{"compound": "BaPb2O3", "space_group": "Imma", "method": "HLE16", "harmonic mean of the directional hole effective masses [m_0]": 0.995}
{"compound": "Mn₄RhAu₃", "space_group": "I4/mmm", "method": "DFT (r2SCAN)", "remark": "not the ground state; doubtful: it relaxed to a cell whose proportions differ from the given one's by over 8%", "transverse wave speed cT in a polycrystalline solid [km s⁻¹]": 1.682, "Debye temperature from elastic wave velocities [K]": 224.7}
{"compound": "GaAl4As5", "space_group": "I-4m2", "method": "TPSS", "remark": "doubtful", "conduction-band effective mass [m_0]": 0.32}
{"compound": "V₄C₃", "space_group": "Cmmm", "method": "DFT (LDA)", "average DOS within approximately ±0.2 eV of the Fermi level [states/eV per atom]": 0.605}